{"formula": "amorphous indium zinc oxide with an atomic In:Zn ratio of 5:1", "case": "O atom (bonded to 3 In and 1 Zn; 3.66 Å from the defect) at an O vacancy holding one H (charge +1; as H on metal; the missing O was bonded to 2 In and 2 Zn; nearest metals Zn at 1.9 Å, In at 2.2 Å, In at 2.3 Å, Zn at 2.7 Å and In at 3.8 Å)", "xc": "DFT-r2SCAN", "remark": "not checked against measurements; a learned potential made the glass; without the cell's charged background, about 0.2 eV higher per unit of positive charge; with the core hole its sign may differ", "initial-state O 1s binding-energy shift (relative to its element's mean in the defect-free film) [eV]": 0.09, "initial-state O 1s binding-energy shift (relative to the same atom without the defect) [eV]": 0.06}
{"formula": "the aqueous cleavage of the Mo-O bond of MoO2(OH)-OMoO2OH (a cluster model of MoO3) by HF with H3O⁺", "case": "3 further explicit waters, etchant at 1 mol/L, its parts already together, a path on which the metal first binds the new group", "xc": "ωB97M-V/SMD//B3LYP-D4", "remark": "this method missed its lab check; no saddle was found, so a constrained structure stands in for it; includes the metal's uptake of water; the metal may hold too few waters; forms with a further bridge, which can be much lower, were left out", "Gibbs energy of the third transition state relative to the separated reactants (Mo-O breaks, 25 °C) [kJ/mol]": 10.6}
{"formula": "interstitial O near the interface of HfO2 on Si(001)", "case": "0.6 Å into the Si from interface 2, the lower (001) face of Si against HfO2, bonded to 2 Si at charge +2, bonded to 2 Si at charge 0", "xc": "TASK", "remark": "one site in one model; one charge is only metastable; the same calculation in HSE06 missed its lab check", "transition level above valence band of Si (+1/0) [eV]": -0.57}
{"formula": "amorphous In-Ga-Zn-O (In:Ga:Zn = 2:3:1)", "case": "O atom (bonded to 1 In and 2 Ga; 3.28 Å from the defect) at interstitial H (charge +1; as a hydroxyl; nearest metals Zn at 2.5 Å, Ga at 2.6 Å, In at 2.6 Å, In at 2.7 Å and In at 2.7 Å)", "xc": "DFT-r2SCAN", "remark": "not checked against measurements; a learned potential made the glass; without the cell's charged background, about 0.2 eV higher per unit of positive charge; with the core hole its sign may differ", "initial-state O 1s binding-energy shift (relative to its element's mean in the defect-free film) [eV]": 0.27, "initial-state O 1s binding-energy shift (relative to the same atom without the defect) [eV]": 0.02}